Computed values

CH₂NH(ads) on Mo₅Si₃(110) with Si termination by r²SCAN+rVV10//rev-vdW-DF2 (remark: the same calculation in rev-vdW-DF2 missed its lab check on binding energies) => harmonic free energy of adsorption at 10 Pa (200 °C) -1.03 eV, harmonic free energy of adsorption at 10 Pa (300 °C) -0.75 eV, harmonic free energy of adsorption at 10 Pa (400 °C) -0.47 eV
atomic F adsorbed on Mo/N-terminated β-Mo2N(001) by RPBE//rev-vdW-DF2 (remark: the same calculation in rev-vdW-DF2 missed its lab check on binding energies) => harmonic free energy of adsorption at 10 Pa (200 °C) -3.88 eV, harmonic free energy of adsorption at 10 Pa (300 °C) -3.68 eV, harmonic free energy of adsorption at 10 Pa (400 °C) -3.47 eV
Al(acac)(CH₃)₂/Mo(110), acac: acetylacetonate by rev-vdW-DF2 (remark: this method missed its lab check on binding energies; some starts fell apart, so it may be short-lived) => harmonic free energy of adsorption at 10 Pa (200 °C) -1.47 eV, harmonic free energy of adsorption at 10 Pa (300 °C) -1.13 eV, harmonic free energy of adsorption at 10 Pa (400 °C) -0.80 eV
SiI₄(ads) on TaSi₂(101̄2) with Si termination by rev-vdW-DF2 (remark: this method missed its lab check on binding energies; some starts fell apart, so it may be short-lived) => harmonic free energy of adsorption at 10 Pa (200 °C) 0.50 eV, harmonic free energy of adsorption at 10 Pa (300 °C) 0.76 eV, harmonic free energy of adsorption at 10 Pa (400 °C) 1.02 eV
adsorbed CH₃CH(CH₃)OH on the Al-terminated γ-TiAl(110) surface by optB88-vdW//rev-vdW-DF2 (remark: the same calculation in rev-vdW-DF2 missed its lab check on binding energies) => harmonic free energy of adsorption at 10 Pa (200 °C) 0.33 eV, harmonic free energy of adsorption at 10 Pa (300 °C) 0.58 eV, harmonic free energy of adsorption at 10 Pa (400 °C) 0.82 eV
Co(0001) with adsorbed NO by RPBE//rev-vdW-DF2 (remark: the same calculation in rev-vdW-DF2 missed its lab check on binding energies) => harmonic free energy of adsorption at 10 Pa (200 °C) -0.68 eV, harmonic free energy of adsorption at 10 Pa (300 °C) -0.44 eV, harmonic free energy of adsorption at 10 Pa (400 °C) -0.19 eV
SiI₃N(CH₃)₂ on Si-terminated C54-TiSi₂(111) by optB88-vdW//rev-vdW-DF2 (remark: the same calculation in rev-vdW-DF2 missed its lab check on binding energies) => harmonic free energy of adsorption at 10 Pa (200 °C) 0.46 eV, harmonic free energy of adsorption at 10 Pa (300 °C) 0.75 eV, harmonic free energy of adsorption at 10 Pa (400 °C) 1.05 eV
CH3CHO adsorbed on Co/Si-terminated CoSi2(110) by RPBE//rev-vdW-DF2 (remark: the same calculation in rev-vdW-DF2 missed its lab check on binding energies) => harmonic free energy of adsorption at 10 Pa (200 °C) 0.46 eV, harmonic free energy of adsorption at 10 Pa (300 °C) 0.73 eV, harmonic free energy of adsorption at 10 Pa (400 °C) 1.01 eV
C2H2 adsorbed on Ru(0001) by optB88-vdW//rev-vdW-DF2 (remark: the same calculation in rev-vdW-DF2 missed its lab check on binding energies) => harmonic free energy of adsorption at 10 Pa (200 °C) -1.79 eV, harmonic free energy of adsorption at 10 Pa (300 °C) -1.53 eV, harmonic free energy of adsorption at 10 Pa (400 °C) -1.28 eV
MeCpH adsorbed on Si-terminated PtSi(011) (axes b < a < c), MeCpH: 1-methylcyclopentadiene by r²SCAN+rVV10//rev-vdW-DF2 (remark: the same calculation in rev-vdW-DF2 missed its lab check on binding energies) => harmonic free energy of adsorption at 10 Pa (200 °C) -1.09 eV, harmonic free energy of adsorption at 10 Pa (300 °C) -0.79 eV, harmonic free energy of adsorption at 10 Pa (400 °C) -0.50 eV
SiBr₂I₂ adsorbed on the Si-terminated HfSi(210) surface (b < c < a) by RPBE//rev-vdW-DF2 (remark: the same calculation in rev-vdW-DF2 missed its lab check on binding energies; an adsorbate has partly split; some starts fell apart, so it may be short-lived) => harmonic free energy of adsorption at 10 Pa (200 °C) 0.02 eV, harmonic free energy of adsorption at 10 Pa (300 °C) 0.28 eV, harmonic free energy of adsorption at 10 Pa (400 °C) 0.54 eV
CH₃* on the Si-terminated RhSi(011) surface (MnP structure type, axes b < a < c) by r²SCAN+rVV10//rev-vdW-DF2 (remark: the same calculation in rev-vdW-DF2 missed its lab check on binding energies) => harmonic free energy of adsorption at 10 Pa (200 °C) -1.37 eV, harmonic free energy of adsorption at 10 Pa (300 °C) -1.14 eV, harmonic free energy of adsorption at 10 Pa (400 °C) -0.91 eV